tetragonal Bi2O2Se(101)/zircon-type HfSiO4(100) heterostructure by r2SCAN+rVV10 with HSE06 band edges => valence band discontinuity ΔEv (positive if higher in the film) 2.78 eV, conduction band discontinuity ΔEc (positive if higher in the film) -3.56 eV
Cmc21 HfGeTe4(010) on Fd-3m Si(110) by r2SCAN+rVV10 with HSE06 band edges => valence band discontinuity ΔEv (positive if higher in the film) 0.168 eV, conduction band discontinuity ΔEc (positive if higher in the film) -0.296 eV